SnW$_3$S$_8$ (space group P$\bar{6}$m2) was studied in DFT (LDA) (remark: doubtful: it includes the strain energy of another functional's geometry), where its enthalpy of formation equals -0.8 eV per atom.
Within LAK, Sr4Bi2O (space group I4/mmm) (remark: doubtful: it includes the strain energy of another functional's geometry) is found to have an enthalpy of formation of -1.6 eV per atom.
A sheet of ordered InSe$_{0.5}$S$_{0.5}$ was studied in PET-OMat-S+D3(BJ) (machine-learned potential), where its enthalpy of formation equals -0.5 eV per atom.
LiPSe$_2$ (space group Cm) was studied in DFT-PBE (remark: doubtful: it includes the strain energy of another functional's geometry), where its enthalpy of formation equals -0.5 eV per atom.
CoFe (space group P21/m) was studied in PET-OMat-S (machine-learned potential), where its enthalpy of formation equals 0.0 eV per atom.
Within r²SCAN+rVV10, Y2CoIn8 (space group P4/mmm) is found to have an enthalpy of formation of -0.4 eV per atom.
Within r²SCAN+D3(BJ), HfWS$_3$Se (space group P3m1) is found to have an enthalpy of formation of -1.2 eV per atom.
Within DFT-PBE, Rh$_3$Ge$_2$Se$_2$ (space group R$\bar{3}$m) (remark: doubtful: it includes the strain energy of another functional's geometry) is found to have an enthalpy of formation of -0.2 eV per atom.